Simulation summary

formula & case & theory & remark & mean chain tilt from the substrate normal [°] \\
\hline
bare (10-10)-oriented AlN surface & ordered monolayer of the phosphonic acid C6H7O3P (R-PO(OH)2 → RPO3H* + H*, R = phenyl, H* on a surface anion), 4.32 molecules per square nanometre, with 2 in the computational cell & rev-vdW-DF2 & this kind of calculation missed its lab check; such tilts were far too large; protons moved, so the layer isn't quite the equation's product; the molecules pull a cation off the surface, and may etch it & 20 \\
bare rutile SnO2(110) & ordered monolayer of the carboxylic acid C12H22O2 (R-COOH → RCOO* + H*, R = undec-10-enyl, H* on a surface anion), 3.11 molecules per nm², 2 per cell & rev-vdW-DF2 & this kind of calculation missed its lab check; sensitive to the slab's thickness; such tilts were far too large & 55.5 \\